Computed values

Q: What does rev-vdW-DF2 give for Rh(211) with adsorbed SiH2F (remark: a bond is so stretched that an adsorbate may be little more than its pieces; some starts fell apart, so it may be short-lived)?
A: The nearest surface Rh distance from adsorbate Si is 2.32 angstrom, the nearest surface Rh distance from adsorbate H is 1.63 angstrom, the r(F–Si) within the adsorbate is 1.63 angstrom and the r(Si–H) within the adsorbate is 1.49 angstrom.